Computed values

an adlayer of MoO3 on Mo(111), 1.2 nm² cell; RPBE//rev-vdW-DF2 (remark: not checked against measurements); mean energy of adsorption per adsorbed species at 0.8 nm⁻² (more negative = stronger binding, zero = unbound) -6.56 eV; mean energy of adsorption per adsorbed species at 1.7 nm⁻² (more negative = stronger binding, zero = unbound) -6.30 eV; mean energy of adsorption per adsorbed species at 2.5 nm⁻² (more negative = stronger binding, zero = unbound) -5.94 eV; mean energy of adsorption per adsorbed species at 3.3 nm⁻² (more negative = stronger binding, zero = unbound) -5.55 eV; mean energy of adsorption per adsorbed species at 4.2 nm⁻² (more negative = stronger binding, zero = unbound) -5.03 eV
Mo2C (space group Pbcn, no. 60), nitrogen at an interstitial site, N kicks out one C and occupies its site, N2 partial pressure of 1 bar, neglecting compound formation; r²SCAN+rVV10 on rescaled r²SCAN geometries (remark: not checked against measurements; the lowest interstitial has a host atom off its site, which may take a high barrier to reach; in the undisturbed crystal it would dissolve less, bind to vacancies more strongly and perhaps move faster); log10 of the nitrogen solubility (atoms per host atom) at 100 °C -11.1; log10 of the nitrogen solubility (atoms per host atom) at 400 °C -8.2; log10 of the nitrogen solubility (atoms per host atom) at 800 °C -6.7